Calculations on NaScSSe in R3m with optB88-vdW yield a directional harmonic mean hole mass ⟨1/m_h*⟩⁻¹ of 0.453 m_0. With MVS, we obtain for In2SSeTe in Pm a directional harmonic mean hole mass ⟨1/m_h*⟩⁻¹ of 0.518 m_0. With DFT-LDA, we obtain for magnesium orthostannate in C2/m (+0.75% axial strain in the [100] direction) a directional harmonic mean hole mass ⟨1/m_h*⟩⁻¹ of 2.401 m_0. With r2SCAN meta-GGA, we obtain for Mg2AgAlTe4 in I-42m (-0.5% biaxial strain in the (100) plane) a directional harmonic mean hole mass ⟨1/m_h*⟩⁻¹ of 0.488 m_0, a strain energy of 0.227 meV atom⁻¹ and an avg. in-plane stress (+ = tension) of -0.225 GPa. With GGA-PBEsol, we obtain for Li2HAsS4 in P1 (at the lattice parameters of Li2HPS4) (remark: doubtful) a directional harmonic mean hole mass ⟨1/m_h*⟩⁻¹ of 1.590 m_0. With optB88-vdW, we obtain for BaCu2O2 in I41/amd (+2% axial strain in the [100] direction) a directional harmonic mean hole mass ⟨1/m_h*⟩⁻¹ of 0.913 m_0. Calculations on cadmium sulfide in I-4m2 (at the lattice parameters of MnS) with GGA-PBEsol yield a directional harmonic mean hole mass ⟨1/m_h*⟩⁻¹ of 0.301 m_0, an elastic modulus C11 of 164.2 GPa, an elastic modulus C12 of 192.1 GPa, an elastic modulus C13 of 179.7 GPa, an elastic modulus C33 of 151.8 GPa and an elastic modulus C44 of -9.00 GPa. As measured, unstrained CdS (wurtzite, zincblende) has a hole mass of 0.8 m_e (300 K). With GGA-PBEsol, we obtain for Pb2Cd4SSe5 in P3m1 a directional harmonic mean hole mass ⟨1/m_h*⟩⁻¹ of 1.010 m_0. Calculations on Cd2ZnWO6 in P21/c with GGA-PBEsol yield a directional harmonic mean hole mass ⟨1/m_h*⟩⁻¹ of 0.684 m_0. Calculations on magnesium germanium arsenide in I-42d with GLLB-SC yield a directional harmonic mean hole mass ⟨1/m_h*⟩⁻¹ of 0.215 m_0. With rVV10, we obtain for C10H7N3 in P-1 ((010) biaxial strain, ε_∥ = +2.4%, ε_⊥ = 0) (remark: doubtful: the cell isn't fully relaxed) a directional harmonic mean hole mass ⟨1/m_h*⟩⁻¹ of 7.705 m_0, a strain energy of 1.207 meV atom⁻¹ and an avg. in-plane stress (+ = tension) of 0.723 GPa. With DFT-LDA, we obtain for BaPdS2 in Cmcm (-3% biaxial strain in the (001) plane, other dimensions held) (remark: doubtful) a directional harmonic mean hole mass ⟨1/m_h*⟩⁻¹ of 1.157 m_0. With r2SCAN meta-GGA, we obtain for Cu2GaAlS4 in I-4 a directional harmonic mean hole mass ⟨1/m_h*⟩⁻¹ of 0.666 m_0. Calculations on TiRuAl2 in F-43m ((111) biaxial strain, ε_∥ = +2.25%, ε_⊥ = 0) with DFT-LDA (remark: doubtful: the gap is so narrow that the bands may be inverted) yield a directional harmonic mean hole mass ⟨1/m_h*⟩⁻¹ of 0.635 m_0. With r2SCAN meta-GGA, we obtain for MgZn3STe3 in Amm2 a directional harmonic mean hole mass ⟨1/m_h*⟩⁻¹ of 0.309 m_0. With PBEsol+D3(BJ), we obtain for Li2O in Pnma (+1.5% uniaxial strain along [001], other dimensions held) (remark: doubtful) a directional harmonic mean hole mass ⟨1/m_h*⟩⁻¹ of 1.504 m_0.